Nb2Mn3Si [R-3m] | r2SCAN meta-GGA | net magnetic moment μ 0.70 Bohr magnetons per atom
Zr₂Ti₂CoIrSi₄ [C222, no. 21] | HSE06 hybrid DFT | net magnetic moment μ 0.23 Bohr magnetons per atom